First-principles data

We ran DFT (r2SCAN) on GaPd2Dy2 (Immm) and found that its ΔEf is -0.93 eV per atom.
When Al8CoHf2 (P4/mmm) is calculated with DFT (r2SCAN), the ΔEf is -0.43 eV per atom.
When Bi2CoY6 (P-62m) is calculated with DFT (r2SCAN), the ΔEf is -0.55 eV per atom.
We ran r2SCAN+U on TiNiTeO6 (P42nm) and found that its ΔEf is -1.94 eV per atom.